Crystal & Case & Method & Remark & Result \\
\hline
SiH$_{2}$Br* on W(110) & - & optB88-vdW//rev-vdW-DF2 & the same calculation in rev-vdW-DF2 missed its lab check & ΔE$_{f}$ (vs. SiH$_{4}$(g), HBr(g), H$_{2}$(g)) -3.03 eV \\
star-C4 adsorbed on Rh(211) & star-C4: three bare carbon atoms around a fourth & rev-vdW-DF2 & this method missed its lab check & formation energy ΔE$_{f}$ with respect to gaseous CH$_{4}$ and H$_{2}$ 6.51 eV \\
atomic O on acac-precovered Ir(111) (3.1 acac/nm²) & 1.61 nm² cell, acac: acetylacetonate & r²SCAN+rVV10//rev-vdW-DF2 & the same calculation in rev-vdW-DF2 missed its lab check on clean surfaces; the layer rearranges into a lower form than its reference; the search may have missed a lower arrangement of the layer & formation energy ΔE$_{f}$ with respect to gaseous H$_{2}$O and H$_{2}$ 0.53 eV \\
CCHCCHCHCC* on Ru(10$\bar{1}$1) & - & optB88-vdW//rev-vdW-DF2 & the same calculation in rev-vdW-DF2 missed its lab check & formation energy ΔE$_{f}$ with respect to gaseous CH$_{4}$ and H$_{2}$ 6.37 eV \\
CH$_{2}$N* on Mo(321) & - & RPBE//rev-vdW-DF2 & the same calculation in rev-vdW-DF2 missed its lab check & ΔE$_{f}$ (vs. CH$_{4}$(g), NH$_{3}$(g), H$_{2}$(g)) 0.61 eV \\
incorporated water (one molecule, as H2O or two hydroxyls) in low-density InGaZnO$_{4}$ glass (ρ = 4.75 g·cm⁻³) & at a site beside a void where it rests at charge 0 as two hydroxyls, with O bonded to Ga at 1.84 Å, In at 2.45 Å, and O bonded to Zn at 1.92 Å, In at 2.25 Å, Fermi level at the conduction band minimum, against water vapour & DD-PBE0 & a learned potential made the glass; not checked against measurements, and a related check on crystals missed; without dispersion; one site in one model & energy required to form the defect in charge state 0 -1.42 eV \\